Simulation summary

compound	space group	system	method	remark	Arrhenius activation energy of the a-axis mass-transport diffusion coefficient of complete formula units (not a tracer coefficient) at 300 °C [eV]	log10 of the mass-transport (not tracer) diffusion coefficient of whole formula units in cm²/s at 100 °C along the a axis	log10 of the mass-transport (not tracer) diffusion coefficient of whole formula units in cm²/s at 300 °C along the a axis	log10 of the mass-transport (not tracer) diffusion coefficient of whole formula units in cm²/s at 400 °C along the a axis
ReAl<sub>6</sub>	Cmcm	off-stoichiometric, +0.2 at.% Re	RPBE + transition-state theory with r2SCAN vibrations	the same calculation in r2SCAN missed its lab check on diffusion in compounds; a lower path may exist	2.32	-33.0	-22.1	-19.1